Computed values

| crystal | case | functional | remark | net spin magnetic moment in charge state +2 [μB] | shortest Si-Si distance across the vacancy in charge state +2 [Å] |
|---|---|---|---|---|---|
| a C vacancy near the interface of SiO2 on 4H-SiC(11-20) | 3.8 Å into the 4H-SiC from interface 1, at a site bonded to 4 Si | DFT-HSE06 | one site in one model | 0.00 | 3.24 |